Calculated properties

Crystal, System, Functional, Remark, Solution energy (taking up monoclinic ZrO2 and giving off rutile TiO2) [eV per Zr], Doping-induced change in the vacuum level difference (dopant-side surface minus opposite surface) [eV]
"free-standing TiO2(110) thin film (rutile, P42/mnm, 6 cation layers)", "unpassivated slab, 2×1 in-plane supercell, 1 Zr in place of Ti per 38 Å², dopants in the second cation plane", PBEsol on r2SCAN+rVV10 geometries, not checked against measurements, 0.596, 0.22